Simulation summary

- ScAlCl₆, freestanding sheet: HSE06 hybrid DFT electron affinity χ 3.61 eV
- Sb₂SeS₂, freestanding sheet: PBEsol+D3(BJ) electron affinity χ 4.36 eV
- Tl₃Ga₃Se₄Te₂, freestanding sheet: r2SCAN meta-GGA (remark: doubtful) electron affinity χ 4.53 eV
- InGaSSe, freestanding sheet: WC electron affinity χ 3.64 eV
- Sb₂Te₃ (antimony(III) telluride), freestanding sheet: PBE0@PBE electron affinity χ 3.76 eV
- PbI₂ (lead(II) iodide), freestanding sheet: WC electron affinity χ 3.88 eV
- SnSe (tin monoselenide), freestanding sheet, +6% biaxial strain in its plane: DFT-LDA electron affinity χ 4.02 eV
- PbFI, freestanding sheet, +1% uniaxial strain in its plane, at right angles to a shortest lattice vector: DFT-LDA electron affinity χ 4.55 eV
- WMoO₆, freestanding sheet: HSE06 hybrid DFT (remark: doubtful) electron affinity χ 6.52 eV
- AmOI, freestanding sheet: HSE06 hybrid DFT (remark: doubtful) electron affinity χ 4.60 eV
- Ge2SeTe, sheet, +1.5% biaxial strain in its plane: vdW-DF-cx (remark: doubtful) electron affinity χ 3.68 eV
- CdSn5O6, sheet, +0.8% biaxial strain in its plane: WC (remark: doubtful) electron affinity χ 3.06 eV
- GeBiSbTe₄, freestanding sheet, +2.4% biaxial strain in its plane: HSEsol (remark: doubtful) electron affinity χ 5.35 eV
- InTe (indium monotelluride), freestanding sheet: GGA-PBEsol electron affinity χ 3.87 eV
- GaB₃N₂P₂, freestanding sheet, +1% uniaxial strain in its plane, at right angles to a shortest lattice vector: LAK (remark: doubtful) electron affinity χ 3.33 eV
- B₂NP, freestanding sheet, on the lattice of B2NAs: GGA-PBEsol electron affinity χ 3.89 eV
- PuBr₃ (plutonium tribromide), freestanding sheet: HSE06 hybrid DFT (remark: doubtful) electron affinity χ 3.96 eV
- ZrS₂ (zirconium disulfide), freestanding sheet, on the lattice of SnS2: MS2 electron affinity χ 5.26 eV
- Pt₃S₂Te₂Se₂, freestanding sheet, +1% biaxial strain in its plane: optB86b-vdW electron affinity χ 4.49 eV
- Sn2HfS6, sheet, on the lattice of Sn2PtS6: MS0 electron affinity χ 5.35 eV
- GeSc₂Se₄, freestanding sheet: HSE06 hybrid DFT (remark: doubtful) electron affinity χ 4.75 eV
- As₄S₃Te₃, freestanding sheet: WC (remark: doubtful) electron affinity χ 5.05 eV
- Pb2SeTe, sheet: sX-LDA (remark: doubtful) electron affinity χ 3.55 eV
- PtO₂ (platinum dioxide), freestanding sheet: GGA-PBEsol (remark: doubtful) electron affinity χ 5.17 eV
- InSiTe₃, freestanding sheet, +3% biaxial strain in its plane: r2SCAN meta-GGA electron affinity χ 4.61 eV
- Hf₂S₃Se, freestanding sheet: r2SCAN meta-GGA electron affinity χ 5.05 eV
- Sn₂SeTe, freestanding sheet, -1% biaxial strain in its plane: HSE12s electron affinity χ 3.30 eV
- Sn₄Se₃Te, freestanding sheet, +0.75% biaxial strain in its plane: r2SCAN meta-GGA electron affinity χ 3.24 eV
- W₂S₂SeTe, freestanding sheet: HSEsol (remark: doubtful) electron affinity χ 4.02 eV
- ZrSnSSe3, sheet, +1% uniaxial strain in its plane, at right angles to a shortest lattice vector: r2SCAN meta-GGA electron affinity χ 5.93 eV
- NbSe2Cl2, sheet, +2% uniaxial strain in its plane, at right angles to a shortest lattice vector: GGA-PBEsol electron affinity χ 4.23 eV
- Sb2S3, sheet: HSE06@PBE (remark: doubtful: the cells may differ in a second way, such as a distortion that only some of them made, so their differences needn't come from the stated change) electron affinity χ 4.02 eV